First-principles data

At the HSE level, MgLaCu2 (space group Fm-3m, no. 225) ((111) plane strained biaxially by +3.6%) shows a DOS near EF (about ±0.2 eV) of 0.672 states/eV per atom, an average Fermi velocity of 4.498 10⁵ m/s and an average of the two in-plane principal stresses (tension taken as positive) of 2.318 GPa.
At the LDA level, Ni5Cu (space group P4/mmm, no. 123) shows a DOS near EF (about ±0.2 eV) of 1.534 states/eV per atom, a spin polarisation near the Fermi level of -73.68 % and a maximum site-projected spin moment of 0.615 μ_B.
According to LDA (VWN)+SOC, YZnGa (space group P63mc, no. 186) (under 12 GPa pressure) has a DOS near EF (about ±0.2 eV) of 0.149 states/eV per atom.
According to GGA-PBEsol, TaCo2Ni (space group P4/mmm, no. 123) (cell parameters taken from TaRh2Ni) has a DOS near EF (about ±0.2 eV) of 0.635 states/eV per atom, an average Fermi velocity of 2.142 10⁵ m/s, a spin polarisation near the Fermi level of -78.89 % and a maximum site-projected spin moment of 0.509 μ_B.
According to HSE03, Pd2CuIn (space group P4/mmm) has a DOS near EF (about ±0.2 eV) of 0.176 states/eV per atom and an average Fermi velocity of 8.438 10⁵ m/s.
According to BLYP, Ir2AuZn4 (space group Cmmm, no. 65) has a DOS near EF (about ±0.2 eV) of 0.261 states/eV per atom.
According to HSE, HfRhPdZn (space group I-4m2, no. 119) has a DOS near EF (about ±0.2 eV) of 0.257 states/eV per atom, an average Fermi velocity of 7.854 10⁵ m/s, a Hill shear modulus of 68.06 GPa, a Hill Young's modulus EH of 181.1 GPa, an elastic stiffness constant C11 of 223.6 GPa and an elastic stiffness constant C12 of 148.5 GPa.
At the HSE level, C54-TiSi2 (+1.2% [001] uniaxial strain) shows a DOS near EF (about ±0.2 eV) of 0.301 states/eV per atom.
At the LDA level, CuAg2Al (space group I4/mmm, no. 139) (cell parameters taken from CuAg2In) shows a DOS near EF (about ±0.2 eV) of 0.321 states/eV per atom and an average Fermi velocity of 10.74 10⁵ m/s.
According to r²SCAN, ZrAuCd2 (space group P4/mmm, no. 123) has a DOS near EF (about ±0.2 eV) of 0.761 states/eV per atom and an average Fermi velocity of 4.713 10⁵ m/s.
According to LDA, Hf4VRu (space group P4/mmm, no. 123) (remark: not the ground state) has a DOS near EF (about ±0.2 eV) of 1.473 states/eV per atom, a spin polarisation near the Fermi level of 3.37 % and a maximum site-projected spin moment of 1.247 μ_B.
According to HSE12s, TaNiSi (space group F-43m) (at 15 GPa) has a DOS near EF (about ±0.2 eV) of 0.484 states/eV per atom and an average Fermi velocity of 5.361 10⁵ m/s.
According to HSE, WTaTiC3 (space group P-6) has a DOS near EF (about ±0.2 eV) of 0.745 states/eV per atom, a Hill shear modulus of 140.0 GPa, a Hill Young's modulus EH of 364.4 GPa, an elastic stiffness constant C11 of 510.3 GPa, an elastic stiffness constant C12 of 208.1 GPa and an elastic stiffness constant C13 of 131.1 GPa.
At the HISS level, ordered Zr0.25Ti0.75N (space group Pmmm, no. 47) shows a DOS near EF (about ±0.2 eV) of 0.302 states/eV per atom.
At the HSE level, NbP4 (space group C2/c) (on the lattice of MoP4) shows a DOS near EF (about ±0.2 eV) of 0.302 states/eV per atom.
At the r²SCAN+SOC level, ZrPtGa (space group P63/mmc, no. 194) shows a DOS near EF (about ±0.2 eV) of 0.530 states/eV per atom.
At the r²SCAN level, VW2CN2 (space group C2, no. 5) (under 10 GPa pressure) shows a DOS near EF (about ±0.2 eV) of 0.334 states/eV per atom.
According to r²SCAN, RbSrMgIn (space group F-43m) has a DOS near EF (about ±0.2 eV) of 0.922 states/eV per atom, an average Fermi velocity of 4.376 10⁵ m/s, a Drude plasma energy ħω_p averaged over directions of 3.743 eV and a ρ0λ averaged over transport directions of 17.84 10⁻¹⁶ Ω m².
According to HSE, MoPt2 (space group I4/mmm) has a DOS near EF (about ±0.2 eV) of 0.303 states/eV per atom and an average Fermi velocity of 3.216 10⁵ m/s.
According to GGA-PBEsol, Au2AgZn (space group P4/mmm) (at 12 GPa) has a DOS near EF (about ±0.2 eV) of 0.262 states/eV per atom and an average Fermi velocity of 10.70 10⁵ m/s.
At the GGA-PBEsol level, NaRhCl6 (space group R-3, no. 148) shows a DOS near EF (about ±0.2 eV) of 0.893 states/eV per atom, a Hill shear modulus of 6.87 GPa, a Hill Young's modulus EH of 18.66 GPa, an elastic stiffness constant C11 of 33.20 GPa, an elastic stiffness constant C12 of 16.27 GPa and an elastic stiffness constant C13 of 15.16 GPa.
According to HSE, AlHf4N4 (space group I4/m, no. 87) (under 4 GPa pressure) has a DOS near EF (about ±0.2 eV) of 0.340 states/eV per atom.
At the LDA level, Cu7Si (space group Fm-3m, no. 225) shows a DOS near EF (about ±0.2 eV) of 0.276 states/eV per atom.
At the vdW-DF3-opt2 level, HfBe2 (space group P6/mmm, no. 191) shows a DOS near EF (about ±0.2 eV) of 0.551 states/eV per atom and an average Fermi velocity of 4.809 10⁵ m/s.